{"compound": "amorphous InGaZnO4 of low density (5.24 g/cm³)", "system": "O atom (bonded to 1 In, 1 Ga and 1 Zn; 2.76 Å from the defect) at an O vacancy holding one H (charge +1; as H on metal; the missing O was bonded to 1 In, 2 Ga and 1 Zn; nearest metals Ga at 2.0 Å, Ga at 2.0 Å, Zn at 2.1 Å, In at 2.4 Å and Zn at 3.7 Å)", "method": "LAK on r²SCAN geometries", "remark": "such values missed their lab check; a learned potential made the glass; the structure isn't a minimum in HSE06", "quadrupole coupling C_Q of ¹⁷O [MHz]": -2.41}
{"compound": "amorphous In-Ga-O with In:Ga = 1:5", "system": "O atom (bonded to 3 Ga at 1.84 to 2.00 Å), pristine, quenched model 2", "method": "LAK on r²SCAN geometries", "remark": "such values missed their lab check; a learned potential made the glass; the sign means little, as η is near 1", "quadrupole coupling C_Q of ¹⁷O [MHz]": -3.53}